First-principles data

| Formula | Space group | Functional | Wire-grid ER (365 nm) [dB] | Optical transmittance of the wire grid at a wavelength of 365 nm [%] |
|---|---|---|---|---|
| IrSiSe | #14 | Meep, on r2SCAN+rVV10 with the gap of HSE06 | 28.9 | 60 |
| Sr2AuSi3 | Pmma | Meep, on r2SCAN | 29.0 | 65 |
| RhSiSe | #61 | Meep, on r2SCAN+rVV10 with the gap of HSE06 | 35.5 | 57 |
| ZrSiSe | P4/nmm | Meep, on r2SCAN+rVV10 | 37.3 | 63 |
| MAX-phase Ti2AlN | - | Meep, on r2SCAN | 24.2 | 65 |
| SrAuSb | #194 | Meep, on r2SCAN | 22.2 | 65 |
| HfTi5O6 | #174 | Meep, on r2SCAN+U | 23.0 | 65 |
| YTi2O5 | Pmn21 | Meep, on r2SCAN+U with the gap of HSE06 | 0.7 | 94 |
| Rh2Si3Se3 | R-3 | Meep, on r2SCAN+rVV10 with the gap of HSE06 | 47.5 | 53 |
| Zr7Ti2O9 | #189 | Meep, on r2SCAN+U | 25.2 | 66 |